Q: What does r2SCAN meta-GGA give for tetragonal La2NiC2 (101) (space group I4/mmm, #139)?
A: The surface energy per unit area is 0.87 J m-2.

Task: estimate the DFT (PBE) result for cubic MgPt7 (111) (space group Fm-3m, #225).
Answer: surface energy per unit area 1.46 J m-2

Q: What does r2SCAN meta-GGA give for monoclinic Ra3ScRhO6 (100) (space group C2/m, #12)?
A: The surface energy per unit area is 0.37 J m-2.

Q: What does r2SCAN meta-GGA give for the (001) surface of Cs2Zr11NbTe8 (space group P4mm) (another cut)?
A: The surface energy per unit area is 0.28 J m-2.